First-principles data

Compound; Case; Theory; Remark; Rice-Wang embrittlement energy per solute atom, signed negative for embrittlers and positive for cohesion enhancers, solute not redistributed after cleavage [eV]; Segregation-induced change in ideal work of fracture per unit area, solute staying at its as-cleaved site [J m⁻²]; ΔE_seg,surf vs substitutional site in bulk NiAl, as-cleaved solute position, negative if bound [eV]
W substituting for Ni at the Σ5 (310)[001] symmetric tilt grain boundary in NiAl with the CsCl structure; solute coverage of one atom per 0.78 nm²; DFT (r2SCAN); "not checked against measurements; the host has moments that may be an artifact"; 1.48; 0.30; 0.02